Computed values

compound  case  method  remark  ideal tensile strength (ITS, max. normal stress) [GPa]
a perfect crystal of bcc Mo  pulled normal to (112) at 0 K with the lateral lattice held and no shear, in its smallest cell, which allows no slip  PBEsol  not checked against measurements  45.5